Calculated properties

## PbMg5SeTe5 (No. 156)
DFT (PBE) results
formation energy: -0.81 eV per atom

## RuNi2Si6 (No. 164)
DFT (r2SCAN) results
formation energy: -0.35 eV per atom

## CoNi3GeSi3 (No. 6)
MACE-MPA-0 (machine-learned potential) results
formation energy: -0.47 eV per atom

## BaSrTi2O6 (No. 6)
AM05 results
remark: doubtful: it includes the strain energy of another functional's geometry
formation energy: -3.13 eV per atom

## Hf4ZrW3C8 (No. 8)
DFT (PBEsol) results
formation energy: -0.62 eV per atom

## FeCoNiSi6 (No. 44)
DFT (r2SCAN) results
remark: doubtful: it includes the strain energy of another functional's geometry
formation energy: -0.33 eV per atom

## ilmenite AgSbO3 (No. 148)
DFT (PBE) results
remark: doubtful
formation energy: -0.94 eV per atom

## TaCu (P-6m2)
DFT (PBE) results
formation energy: 0.24 eV per atom

## Ni2GeSi (No. 11)
SevenNet-0 (machine-learned potential) results
formation energy: -0.40 eV per atom

## HfTiOs2As2 (No. 38)
DFT-LDA results
formation energy: -0.58 eV per atom

## Ge3C (No. 115)
MACE-MPA-0 (machine-learned potential) results
remark: doubtful: it relaxed to a cell whose proportions differ from the given one's by over 8%
formation energy: 0.42 eV per atom

## TaW2O8 (Cmmm)
DFT (PBE) results
formation energy: -2.31 eV per atom

## FeMn (No. 221)
DFT (r2SCAN) results
formation energy: 0.25 eV per atom

## Ti3VO8 (No. 71)
DFT (r2SCAN) results
remark: doubtful: it includes the strain energy of another functional's geometry
formation energy: -3.14 eV per atom

## PtCu2Al2 (No. 160)
PET-OMat-S (machine-learned potential) results
formation energy: -0.26 eV per atom

## Ni3PdInBi (No. 156)
DFT (PBEsol) results
formation energy: -0.07 eV per atom